First-principles data

Within DFT (r2SCAN), Ru-for-Al substitution at the coincidence-site-lattice interface of NiAl(110) with O-terminated α-quartz SiO2(0001) (optimal segregation site, A = 1.74 nm² per solute, coincidence lattice of 15:8 surface meshes, azimuthal rotation 30°, SiO2 strained by 2.9% and 0.8%) (remark: an idealized interface, with no sites tried inside the SiO2; the partner has distorted) is found to have a shortest Ru-Ni distance from the solute of 2.38 Å, a shortest Ru-Al distance from the solute of 2.61 Å, a Bader charge of the Ru solute of -0.94 e, a Hirshfeld magnetic moment of the Ru solute of 0.00 μB and a Voronoi volume of the Ru solute of 12.0 Å³.